Calculated properties

Within DFT (r2SCAN), ordered Cd0.75Zn0.25Se in Amm2 is found to have a formation energy from the elements of -0.77 eV per atom. Within MACE-MPA-0+D3(BJ) (machine-learned potential), LaAlPAs in R3m is found to have a formation energy from the elements of -0.59 eV per atom. Within r2SCAN+SOC, Ti4Pt4In2BiSb in I-4 is found to have a formation energy from the elements of -0.79 eV per atom. BiScO3 in R3c was studied in rSCAN, where its formation energy from the elements equals -2.61 eV per atom. Within DFT (LDA), Hf2VIrO8 in Cmm2 (remark: doubtful: it includes the strain energy of another functional's geometry) is found to have a formation energy from the elements of -2.88 eV per atom. Within vdW-DF-cx, RbK4AuBi2 in R-3m is found to have a formation energy from the elements of -0.48 eV per atom. Ta2Pb in Cmcm was studied in optB88-vdW (remark: doubtful: it includes the strain energy of another functional's geometry), where its formation energy from the elements equals 0.51 eV per atom. ordered Hf2In0.5Ga0.5 in C2/m was studied in PET-OMat-S (machine-learned potential), where its formation energy from the elements equals -0.22 eV per atom.